Calculations on In6C3TeS2 [Cm] with revPBE+D3(BJ) yield a theoretical Eg of 0.00 eV.
Calculations on Ga incorporated on the Si sublattice in monoclinic Ge1 O6 Si2 [C2] (Ga doping level: 12.5%) with r2SCAN yield a theoretical largest gap near EF of 5.099 eV and a theoretical highest occupied to lowest unoccupied eigenvalue gap of 0.055 eV.
With PBE+D4, we obtain for the (10-10) surface of trigonal Al5 In1 Sb6 [P31m] (t_film = 19.6 Å) (remark: doubtful: it includes the strain energy of another functional's geometry) a surface energy γ of 0.67 J m-2.
With PBEsol, we obtain for a neutral vacant O site (site 1 of 4) in monoclinic ordered Hf0.5Zr0.5O2 [P21/m] (24-atom cell, chemical potentials of the pure elements) a formation enthalpy of 5.96 eV.
With PBE, we obtain for MgZn2O3 [Cm] an average nearest-neighbor distance around Zn (CN = 4) of 2.008 Å.
Calculations on a neutral Sn-on-Cu antisite (site 3 of 3) in Cu5AuSn2 [Amm2] (32-atom cell) with r2SCAN yield an average outward breathing displacement of the defect's nearest neighbours of 0.100 Å and a largest atomic shift in the host crystal of 0.464 Å.
Calculations on In2AlP2As [P3m1] with PBEsol yield an electron effective mass of 0.07 m_0.
With LDA, we obtain for tetragonal Au1 Na2 [I4/mcm] a DOS within ~0.2 eV of EF of 0.288 states/eV per atom.
With LDA, we obtain for the (010) surface of CoFe2 [Cmmm] (11.8 Å film) (remark: doubtful) a DOS within ~0.2 eV of EF of 0.741 states/eV per atom and a spin polarization near EF of -29.33 %.
With PBE, we obtain for the (110) surface of TiTaRu2 [Fm-3m] (4.4 Å film) a vacuum work function of 4.32 eV.
With optB86b-vdW, we obtain for a neutral H interstitial in Li3Ag [Fm-3m] (32-atom cell) a DOS within ~0.4 eV of EF of 0.345 states/eV per atom.
Calculations on a neutral O vacancy in wurtzite ZnO [P63mc] (36-atom cell, Zn-rich) with PBE yield a formation enthalpy of 0.86 eV.